Computed values

a collision-limit estimate on CCSD(T)//PBE0-D3(BJ) run on gas-phase reaction TiCl3(OEt) → TiCl2(OEt) + Cl (remark: not checked against measurements) finished: log10 of an upper bound on the high-pressure rate constant in s⁻¹ at 200 °C = -25.6, log10 of an upper bound on the high-pressure rate constant in s⁻¹ at 300 °C = -18.1, log10 of an upper bound on the high-pressure rate constant in s⁻¹ at 400 °C = -12.9
a collision-limit estimate on ωB97M-V//PBE0-D3(BJ) run on the gas-phase reaction SbCl3(NHMe2) → SbCl3 + HNMe2 (remark: not checked against measurements) finished: log10 of an upper bound on the high-pressure rate constant in s⁻¹ at 200 °C = 11.8, log10 of an upper bound on the high-pressure rate constant in s⁻¹ at 300 °C = 12.9
a collision-limit estimate on r2SCAN-D4//PBE0-D3(BJ) run on the gas-phase reaction Mg(NEtMe)2 → Mg(NEtMe) + NEtMe (remark: not checked against measurements) finished: log10 of an upper bound on the high-pressure rate constant in s⁻¹ at 200 °C = -9.3, log10 of an upper bound on the high-pressure rate constant in s⁻¹ at 300 °C = -4.2, log10 of an upper bound on the high-pressure rate constant in s⁻¹ at 400 °C = -0.6
a collision-limit estimate on r2SCAN-D4//PBE0-D3(BJ) run on gas-phase reaction HfF2(OH)2 → HfF(OH)2 + F (remark: not checked against measurements) finished: log10 of an upper bound on the high-pressure rate constant in s⁻¹ at 200 °C = -56.0, log10 of an upper bound on the high-pressure rate constant in s⁻¹ at 300 °C = -43.4, log10 of an upper bound on the high-pressure rate constant in s⁻¹ at 400 °C = -34.5